DD-r2SCANH predicts that MnRbCl₂Br [I4/mcm] has a calculated maximum bandgap in the neighbourhood of the Fermi energy of 6.207 eV, a calculated HOMO-LUMO energy gap ΔEHL of 6.207 eV and a largest atomic spin magnetic moment of 4.569 μB.
PBEsol+U predicts that perovskite TiMnO₃(001) surface (film 10.2 angstroms in thickness) (remark: not the ground state) has a largest atomic spin magnetic moment of 4.639 μB.
r2SCAN predicts that Zn₃SSeTe(100) surface [Imm2] (film 6.1 angstroms in thickness) has a nearest-neighbor distance averaged over all atoms of 2.390 Å, a distance between the top and bottom atomic planes of the slab of 4.692 Å and a shortest interatomic distance of 2.297 Å.
rVV10 predicts that RhGaSe3 [P21/m] has a frequency of the lowest Γ-point optical mode (negative values denote imaginary frequencies) of 31.17 cm⁻¹.
PBEsol predicts that GaIn₂Mg₃Ca₃(101̄0) surface [P6̄2m] (film 13.7 angstroms in thickness) has a surface formation energy of 0.91 J m-2.
r2SCAN+rVV10 predicts that a neutral Ni monovacancy (VNi) in NiCo₅Mn₄ [P4/mmm] (40-atom supercell, referenced to the pure elements) (remark: doubtful: it includes the strain energy of another functional's geometry) has a formation energy of 2.21 eV.
r2SCAN gives AlCuBaSi₂(100) surface [I4̄m2] (film 8.7 angstroms in thickness) a surface formation energy of 0.83 J m-2.
SCAN+rVV10 predicts that a free-standing 2D crystal of Mg₂SeI₂ [P3̄m1] (1-layer-thick film) has a formation enthalpy of -1.38 eV per atom.
PBEsol predicts that CaMn2NAs [Cmcm] has a largest atomic spin magnetic moment of 1.746 μB.
MVS gives delafossite AlCuO₂ [R3̄m] a calculated maximum bandgap in the neighbourhood of the Fermi energy of 2.357 eV and a calculated HOMO-LUMO energy gap ΔEHL of 2.357 eV.
r2SCAN predicts that In substituting for Sn (InSn) (site 2 of 3) in Sn₆Pd₆Ca [C2/m] (site fraction 1/12) has a ΔE_sub of -0.26 eV.
AM05 predicts that SnBa₆GeO₂ [Fm3̄m] has a formation enthalpy of -1.49 eV per atom.
r2SCAN gives P substituting for Sb (site 4 of 5) in Al6AsSb5 [Cm] (1 in 30) a ΔE_sub of -0.69 eV.
PBEsol gives TiCu₄SiSe₂Te₄ [Cm] (remark: doubtful: the cell and its end members may not have kept one structure) an energy relative to the composition-weighted average of Cu₂TiSeTe₂ and Cu₂SiSeTe₂ in their Cmc21 forms of 66.05 meV atom⁻¹.
r2SCAN+rVV10 predicts that MoYN₃ [P2₁/m] has a calculated lowest direct bandgap of 1.620 eV.
SG4 gives a neutral Hf monovacancy (VHf) (next to 5 Ge, 5 Hf and 5 Ti) in ordered Hf₂.₅Ti₂.₅Ge₃ [Amm2] (32-atom supercell, referenced to the pure elements) (remark: doubtful: it includes the strain energy of another functional's geometry) a formation energy of 3.59 eV.
r2SCAN+SOC predicts that In₅Ru₄La₉ [I4/mmm] has a D(E) averaged from about 0.4 eV below to about 0.4 eV above EF of 0.691 states/eV per atom.
PBEsol gives AuNa₃O₂(100) surface [P4₂/mnm] (film 9.7 angstroms in thickness) a surface formation energy of 0.53 J m-2.
r2SCAN+SOC gives CuCo₃S₈ [R3̄] a D(E) averaged from about 0.4 eV below to about 0.4 eV above EF of 0.562 states/eV per atom.
HSE06 predicts that Zr₅HfN₅(100) surface [C2/m] (film 14.5 angstroms in thickness) has a D(E) averaged from about 0.2 eV below to about 0.2 eV above EF of 0.342 states/eV per atom.
r2SCAN gives the (100) surface of CuAsSe [Pnma] (17.4 Å film) a surface formation energy of 0.38 J m-2.
rev-vdW-DF2 predicts that a neutral Rb monovacancy (VRb) in ordered Rb₀.₅Li₀.₅Cl [Cmcm] (48-atom simulation cell) (remark: doubtful: the moment doesn't fit the electron count, so bands are partly filled on this k-mesh) has a net magnetic moment of the simulation cell (spin only) of 0.865 μB and a largest atomic spin magnetic moment of 0.080 μB.
mBEEF gives a free-standing 2D crystal of TiZrS₂Se₂ [P2/m] (1-layer-thick film) a calculated lowest direct bandgap of 0.376 eV.
vdW-DF2 gives the (11-20) surface of C40 TiSi2 [P6222] (8.6 Å film) a D(E) averaged from about 0.2 eV below to about 0.2 eV above EF of 0.562 states/eV per atom.